Calculated properties

Li4TlInBi2 [P4/mmm]
functional: HSE06
theoretical band gap including spin-orbit coupling: 0.00 eV